With r²SCAN, we obtain for an In atom (neighbours O at 2.01, 2.06, 2.07 and 2.10 Å; nearest metal Zn at 3.25 Å; 4.76 Å from the defect) at an O vacancy (charge +1; the missing O was bonded to 2 In and 1 Ga; nearest metals Ga at 1.7 Å, In at 2.3 Å, In at 2.3 Å, Ga at 3.3 Å and Zn at 3.3 Å) in low-density amorphous structure of InGaZnO₄ at 4.75 grams per cubic centimetre (remark: not checked against measurements; a learned potential made the glass; this method's Ga and In couplings were 30 to 70% too small in two measured radicals; the isotropic part lacks core polarization; this form is never the stable one in HSE06) an a_iso(¹¹⁵In) of 205 MHz, a smallest-magnitude principal value of the ¹¹⁵In hyperfine tensor of 200 MHz, an A_mid(¹¹⁵In) (hyperfine principal value of intermediate magnitude) of 200 MHz and a strongest principal hyperfine coupling to the indium-115 nucleus of 214 MHz.